Computed values

When antipolar orthorhombic (Pbca) Hf0.5Zr0.5O2 with N on 3.12% of the anion sites and F on 3.12% of the anion sites (relaxed lattice parameters and positions (zero stress), one Hf16Zr16O60N2F2 SQS, no configurational averaging) is calculated with r2SCAN (remark: not checked against measurements), the shortest edge length of the pseudo-cubic unit cell is 5.035 Å, the intermediate pseudocubic lattice parameter is 5.097 Å and the long-axis lattice parameter of the pseudocubic cell is 5.250 Å.